Calculated properties

compound  symmetry  theory  density [g/cm³]  energy above competing phases [meV/atom]  cohesive energy [eV/atom]  states at Fermi level [per eV per atom]
CoYC  P4_2/mmc  r²SCAN+rVV10  5.84  -37  6.06  0.24